DFT results

an O vacancy with added 2 H near the interface of monoclinic HfO2(001) on amorphous SiO2, 0.7 Å into the monoclinic HfO2 from interface 1
functional: TASK
remark: one site in one model; a metastable level in HSE06; the same calculation in HSE06 missed its lab check
ε(+2/+1) − E$_{VBM}$ (monoclinic HfO$_2$): 4.55 eV
ε(+1/0) − E$_{VBM}$ (monoclinic HfO$_2$): 1.72 eV